First-principles data

niobium (Nb) (Im$\bar{3}$m), freestanding nanowire (growth direction [111], diameter 0.99 nm), temperature 300 K, axial current flow, 12 atoms in the 1D unit cell
functional: PBEsol on rescaled r2SCAN geometries
remark: not checked against measurements; the relaxation wasn't fully converged; functionals differ widely on its moments
ballistic conductance: 13.2 G₀
ballistic conductance per cross-sectional area: 1.37 ×10¹⁵ S/m²
ratio to the bulk's ballistic conductance per area: 0.712
ratio to the bulk's conductivity (at the same constant relaxation time): 0.422

isolated neutral Al–S diatomic system, head-on approach along the lowest potential curve found, at the stated c.m. energy
functional: scalar-relativistic ωB97M-V
remark: not checked against measurements
distance of closest approach (at 1 eV): 1.552 Å
distance of closest approach (at 3 eV): 1.496 Å
distance of closest approach (at 10 eV): 1.362 Å
distance of closest approach (at 30 eV): 1.154 Å
distance of closest approach (at 100 eV): 0.851 Å
distance of closest approach (at 300 eV): 0.613 Å

amorphous Al2O3 with 7.2 OH per nm², reaction O-H* + SiMe2(NMe2)2 → O-SiMe2(NMe2)* + HNMe2 (SiMe2(NMe2)2 = bis(dimethylamino)dimethylsilane), 1.11 nm² cell
functional: r2SCAN+rVV10
remark: one patch of a glass that a learned potential made; the slab has a lower form
H-N distance at the transition state (a bond that the reaction forms): 1.19 Å
Si-O distance at the transition state (a bond that the reaction forms): 2.71 Å
O-H distance at the transition state (a bond that the reaction breaks): 1.28 Å
Si-N distance at the transition state (a bond that the reaction breaks): 1.84 Å
lower bound on the transition state's imaginary frequency: 202 cm-1
zero-point correction to the transition-state energy (relative to the separated reactants): 0.06 eV

polar orthorhombic (Pca2_1) ZrO$_{2}$, Gd on 12.5% of cation sites, Si on 6.25% of cation sites, compensating O vacancies on 3.12% of O sites, no applied stress, random alloy modelled by one Zr$_{26}$Gd$_{4}$Si$_{2}$O$_{62}$ SQS, single-domain, axis convention: 1 the longest axis, 3 parallel to P on the fluorite-referenced branch
functional: r2SCAN+rVV10
remark: not checked against measurements; the polar phase is strongly distorted
piezoelectric constant d31: 8.6 pm/V
piezoelectric constant d32: -3.3 pm/V
piezoelectric constant d15: 3.1 pm/V
piezoelectric constant d24: 15.8 pm/V

amorphous Si$_{3}$N$_{4}$ surface with 4.3 NH$_{2}$ nm⁻² and 4.3 NH nm⁻², reaction N-H* + MoO2Cl2 → N-MoO2Cl* + HCl at a full inhibitor layer of pivalic acid (bound by tBuCOOH + NH2* → C5H9O2* + NH3; 3.4 per nm²), A = 1.16 nm², P = 10 Pa
functional: transition-state theory on r2SCAN+rVV10
remark: not checked against measurements; from a constrained structure, not a true saddle; its edge-sharing tetrahedra may be unusually reactive; one patch of a glass that a learned potential made; the final products' energy is unknown; the slab has a lower form; with estimated vibrations
log10 of the net rate per site in s⁻¹, ignoring competing reactions (250 °C): -29.6
log10 of the net rate per site in s⁻¹, ignoring competing reactions (400 °C): -23.1
log10 of the net rate per site in s⁻¹, ignoring competing reactions (550 °C): -18.9

vacuum-separated ZrO$_{2}$ (001) slab containing 6 cation planes and constructed from the tetragonal structure (space group P42/nmc), planes indexed in a 3.6 Å × 3.6 Å × 5.2 Å cell, no surface passivation, after in-plane cell relaxation, using pre-relaxation areas
functional: HSE06 on r2SCAN+rVV10 geometries
remark: not checked against measurements
energy of the crystal that it was cut from relative to the bulk monoclinic (P21/c) phase: 95.3 meV per cation

isolated neutral N–Sn diatomic system, lowest electronic state found, classical scattering, repulsive part of the potential, vs. center-of-mass energy
functional: scalar-relativistic ωB97M-V
remark: not checked against measurements
momentum-transfer cross section (at 100 eV): 2.93 Å²
momentum-transfer cross section (at 300 eV): 1.69 Å²
momentum-transfer cross section (at 1000 eV): 0.829 Å²
momentum-transfer cross section (at 3000 eV): 0.369 Å²

Si(100)-(2×1), with one Cl on each dimer atom, one impact of a neutral 25 eV Ar atom, incident along the normal, on a line that passes 1.91 Å from Si 1.2 Å below the top and 0.14 Å from Si 2.5 Å below the top, slab at 0 K, depths below the host's highest atom, negative above it
functional: r2SCAN molecular dynamics
remark: one trajectory, not a mean
distance from the projectile to its nearest atom (at 557.2 fs): 2.65 Å